Formula	Symmetry	Case	Functional	Remark	Result
MgCd3Zn2O6	R3	neutral O-site vacancy (site 1 of 4), 24-atom cell, from the pure elements	PBEsol+D3(BJ)	doubtful: it includes the strain energy of another functional's geometry	energy of formation 2.5 eV
Ti8AlS9	R3m	far pair	PBEsol	-	density of states N(E) averaged over approximately EF ± 0.4 eV 0.368 states/eV per atom